Simulation summary

Formula	Symmetry	Method	Result
Y2Mo4O15	P21/c, #14	r2SCAN	√⟨u_a²⟩ of O at 298 K 0.120 Å; root-mean-square displacement of oxygen atoms along b at 298 K 0.130 Å; O c-axis RMS displacement at 298 K 0.131 Å
CsRbZnBr4	P21/m	r2SCAN+rVV10	√⟨u_a²⟩ of Cs at 298 K 0.244 Å; root-mean-square displacement of cesium atoms along b at 298 K 0.192 Å; Cs c-axis RMS displacement at 298 K 0.159 Å; √⟨u_a²⟩ of Rb at 298 K 0.168 Å; root-mean-square displacement of rubidium atoms along b at 298 K 0.238 Å; Rb c-axis RMS displacement at 298 K 0.171 Å
BaS4O13	C2/c, #15	r2SCAN	√⟨u_a²⟩ of Ba at 298 K 0.113 Å; root-mean-square displacement of barium atoms along b at 298 K 0.126 Å; Ba c-axis RMS displacement at 298 K 0.128 Å; √⟨u_a²⟩ of S at 298 K 0.122 Å; root-mean-square displacement of sulfur atoms along b at 298 K 0.133 Å; S c-axis RMS displacement at 298 K 0.137 Å
SnVO(PO4)	P-1, #2	r2SCAN+U	√⟨u_a²⟩ of P at 298 K 0.071 Å; root-mean-square displacement of phosphorus atoms along b at 298 K 0.067 Å; P c-axis RMS displacement at 298 K 0.066 Å; √⟨u_a²⟩ of O at 298 K 0.092 Å; root-mean-square displacement of oxygen atoms along b at 298 K 0.092 Å; O c-axis RMS displacement at 298 K 0.089 Å